tetragonal AgBaGa₃ in I4mm, +1.6% biaxial strain in the (001) plane
functional: BLYP
remark: doubtful
elastic strain energy: 1.695 meV/atom

hexagonal At₂Pb in P6₃mc, +2.4% uniaxial strain along [11-20], other dimensions held
functional: r2SCAN+rVV10
elastic strain energy: 2.009 meV/atom
uniaxial stress (tension positive): 0.590 GPa

Na2LaO6I in R-3, +2% biaxial strain in the (11-20) plane
functional: DFT-PBEsol
elastic strain energy: 5.517 meV/atom
average in-plane stress (σxx + σyy)/2 (tensile > 0): 3.064 GPa

rhombohedral B₂O₆PtSr in R-3, +2% biaxial strain in the (11-20) plane
functional: DFT (r2SCAN)
elastic strain energy: 5.688 meV/atom
average in-plane stress (σxx + σyy)/2 (tensile > 0): 3.901 GPa

rhombohedral AlB₆N₄P₃ in R3m, -1.5% biaxial strain in the (0001) plane
functional: hybrid DFT (HSE06)
elastic strain energy: 7.118 meV/atom
average in-plane stress (σxx + σyy)/2 (tensile > 0): -8.650 GPa

cubic InNTi₃ in Pm-3m, +2% biaxial strain in the (001) plane
functional: DFT (r2SCAN)
elastic strain energy: -0.255 meV/atom
average in-plane stress (σxx + σyy)/2 (tensile > 0): 1.234 GPa

tetragonal C₂GeSi₃ in I-4m2, +3% biaxial strain in the (100) plane
functional: DFT-PBEsol
remark: doubtful
elastic strain energy: 12.98 meV/atom

tetragonal AlAs₄NSb₄ in I-4, -0.5% uniaxial strain along [110]
functional: hybrid DFT (HSE06)
elastic strain energy: 0.077 meV/atom
uniaxial stress (tension positive): -0.201 GPa

trigonal As₃In₆NP₂ in P3m1, +2% biaxial strain in the (0001) plane
functional: DFT-PBEsol
elastic strain energy: 7.389 meV/atom
average in-plane stress (σxx + σyy)/2 (tensile > 0): 2.334 GPa

monoclinic Cl₄HgPbTl₂ in C2/m, -3% biaxial strain in the (100) plane
functional: DFT (r2SCAN)
elastic strain energy: 4.439 meV/atom
average in-plane stress (σxx + σyy)/2 (tensile > 0): -0.769 GPa

zinc-blende BeS in F-43m, +3% biaxial strain in the (001) plane
functional: MS-PBEl
elastic strain energy: 13.43 meV/atom
average in-plane stress (σxx + σyy)/2 (tensile > 0): 4.811 GPa

skippenite (Bi₂Se₂Te) in R-3m, +1.5% biaxial strain in the (0001) plane
functional: r2SCAN+D3(BJ)
elastic strain energy: 3.360 meV/atom
average in-plane stress (σxx + σyy)/2 (tensile > 0): 1.146 GPa

tetragonal MgS₃Zn₂ in I-4m2, +1.5% shear strain between [001] and [110]
functional: MS0
elastic strain energy: 0.483 meV/atom
τ: 0.567 GPa

monoclinic Cu₂S₂SiTe₂Zn in C2, +1.5% biaxial strain in the (001) plane, other dimensions held
functional: DFT-PBEsol
elastic strain energy: 4.792 meV/atom
average in-plane stress (σxx + σyy)/2 (tensile > 0): 2.315 GPa

monoclinic MgNa₂Se₄Zr in P2/m, +1% biaxial strain in the (010) plane, other dimensions held
functional: DFT (r2SCAN)
elastic strain energy: 1.469 meV/atom
average in-plane stress (σxx + σyy)/2 (tensile > 0): 0.996 GPa

monoclinic Be₂F₅Rb in C2, +1.5% shear strain between [010] and [100]
functional: DFT-PBEsol
elastic strain energy: 0.192 meV/atom
τ: 0.284 GPa